Simulation summary

r2SCAN molecular dynamics predicts that one impact of a neutral 15 eV Ar atom on bare monoclinic HfO2(-111) (incident along the normal, aimed at a point 0.1 Å from the highest Hf atom, on a line that passes 1.69 Å from O at the top and 0.10 Å from Hf 0.9 Å below the top, slab at 0 K, depths below the host's highest atom, negative above it) (remark: one trajectory, not a mean) has a substrate kinetic energy Ek at 1.3 fs of 0.00 eV, a substrate kinetic energy Ek at 8.9 fs of 0.00 eV, a substrate kinetic energy Ek at 16.6 fs of 0.00 eV, a substrate kinetic energy Ek at 24.3 fs of 0.04 eV, a substrate kinetic energy Ek at 32.7 fs of 0.44 eV and a substrate kinetic energy Ek at 38.4 fs of 2.26 eV. r2SCAN gives H_i defect in amorphous In-Ga-Zn oxide, cation ratio In:Ga:Zn = 2:1:3 (charge -1, H bonded to an O whose neighbours are Zn at 1.98 Å, In at 2.17 Å, In at 2.21 Å, next O at 1.53 Å from the H) (remark: a learned potential made the glass; this method's wavenumbers just missed their lab check) a ν_O-H (harmonic) of 2768 1/cm, a d(O–H) of 1.012 Å and a q_Bader(H) of 0.63 e.